DFT results

GdCl<sub>3</sub> (gadolinium trichloride) (Cmcm)
functional: r2SCAN+rVV10
net spin moment: 1.75 μB per atom
measured: GdCl3 (P63/m): saturation moment per atom = 1.75 μB

Bi6 Ir1 O12 (R-3, No. 148)
functional: r2SCAN
net spin moment: 0.00 μB per atom

MnInBr2Cl (P21/m)
functional: r2SCAN+U+rVV10
net spin moment: 0.00 μB per atom

GaMnBrCl<sub>4</sub> (C2/m)
functional: r2SCAN+U+rVV10
net spin moment: 0.00 μB per atom